Calculated properties

formula, space group, system, theory, remark, result
"monoclinic HfO2, space group P21/c, doped with strontium (3.12% of cation sites) and containing 1.56% compensating oxygen vacancies", -, "clamped to the polar phase's (111) plane at +2% biaxial strain, in its own lowest orientation, one quasi-random Hf31SrO63 cell", DFT-LDA, not checked against measurements, short lattice constant of the pseudocubic cell 4.897 Å; intermediate pseudo-cubic cell parameter 5.062 Å; longest pseudocubic axis 5.270 Å
gas-phase dissociation Ni(MeCp)F → NiF + MeCp, -, -, PBE0-D3(BJ)//ωB97X-D3(BJ), not checked against measurements, D_0 3.63 eV
amorphous InGaZnO4, -, "Ga atom (bonded to 4 O; 3.97 Å from the defect) at interstitial H (charge -1; as H on metal; nearest metals Zn at 1.6 Å, Zn at 1.7 Å, Ga at 2.5 Å, Ga at 2.8 Å and In at 3.5 Å)", LAK on r²SCAN geometries, such values missed their lab check; a learned potential made the glass; usually not the lowest form at this charge; includes a lasting rearrangement of the glass, ⁷¹Ga C_Q 14.3 MHz
bilayer H-MoTe2 at 0° twist with the stacking sequence AbA BcB, -, "under a vertical pressure of 1 GPa, sites lettered from the bottom, anions in capitals", rev-vdW-DF2, not checked against measurements; sensitive to the choice of valence shells, vdW gap d_vdW (atomic plane to atomic plane) 3.299 Å
"hydroxylated monoclinic ZrO2(-111), with 4.5 bridging OH per nm²", -, "HfCl4 adsorbed on a full inhibitor layer of (dimethylamino)trimethylsilane (bound by SiMe3(NMe2) + H* → SiC3H9* + C2H7N; 3.0 per nm²), less one molecule per cell,, 1.33 nm² cell", ωB97M-V//r²SCAN+rVV10, not checked against measurements; includes a rearrangement of the surface, "molecular adsorption energy, E(surface + molecule) − E(surface) − E(molecule) -2.60 eV"
gas-phase reaction Co(iPr-amd)2 + H2 → CoH(iPr-amd) + HiPr-amd, -, "iPr-amd: N,N'-diisopropylacetamidinato", ωB97M-V//PBE0-D3(BJ), not checked against measurements; the saddle lies below the separated products; oxidative addition wasn't searched, "enthalpy of activation, ΔH‡, at T = 298 K for a single step, with separated reactants as the zero of enthalpy 72.9 kJ mol⁻¹; ΔG‡ (298 K, 1 bar), one step, relative to separated reactants 113 kJ mol⁻¹; ΔG‡ (500 K, 1 bar), one step, relative to separated reactants 141 kJ mol⁻¹; ΔG‡ (700 K, 1 bar), one step, relative to separated reactants 168 kJ mol⁻¹"
reaction 7/3 Al(CH3CH(CH2)CH3)3(g) + 1/3 [CuI]3(g) → CuAl2(s) + 1/3 AlI3(g) + 7 CH3C(CH2)CH3(g) + 7/2 H2(g), -, -, ωB97M(2) with measured sublimation enthalpies and rev-vdW-DF2's formation energy of the solid, the same calculation in ωB97M-V missed its lab check, ΔH_r at 298 K 3.88 eV
Heusler LiAg2In, -, -, RPBE + Boltzmann transport, the same calculation in r2SCAN missed its lab check, EMFP at 295 K (ρλ product / phonon-limited resistivity) 11.3 nm; current-weighted mean electron scattering length λ_mfp at 295 K 11.9 nm
TaN, P-6m2, "free-standing 1.23 nm diameter [10-10] nanowire, 56 atoms per repeat, as Ta28N28, 300 K, current along the wire", RPBE on rescaled r²SCAN geometries, not checked against measurements; very sensitive to the Fermi level; the k-mesh may miscount a channel, G_ball (ΔE_F = -0.2 eV) 2.94 G₀; G_ball (ΔE_F = -0.1 eV) 2.46 G₀; G_ball (ΔE_F = +0.1 eV) 2.63 G₀; G_ball (ΔE_F = +0.2 eV) 2.99 G₀
clean Cu(111) surface, -, "Si atom (in H2ISi; bonded to 2 H and I, and to 3 Cu of the surface) of reacted SiH2I2 (split into H2ISi (on Cu) and I (on Cu)), coverage 1.14 per nm²", RPBE ΔSCF on r²SCAN+rVV10 geometries, "its lab check passed, but had no case like this; other products may be lower", binding energy E_b of the silicon 2p3/2 level with respect to the Fermi energy after calibration to one experimental line 99.93 eV
interstitial O2 molecule in 3:1:1 amorphous In-Ga-Zn oxide (ratio In:Ga:Zn), -, "at a site beside a void where it rests at charge 0 as a triplet O2 molecule, with O bonded to no metal, and O bonded to no metal", HSE06 hybrid DFT, "a learned potential made the glass; not checked against measurements, and a related check on crystals missed; one site in one model; includes a lasting rearrangement of the glass", defect correlation energy U_eff -0.04 eV
gas-phase reaction Sn(CH2SiMe3)Cl3 → SnCl3 + CH2SiMe3, -, -, a collision-limit estimate on r²SCAN-D4//PBE0-D3(BJ), not checked against measurements, upper bound on log10(k∞/s⁻¹) at 200 °C -8.8; upper bound on log10(k∞/s⁻¹) at 300 °C -3.7; upper bound on log10(k∞/s⁻¹) at 400 °C -0.1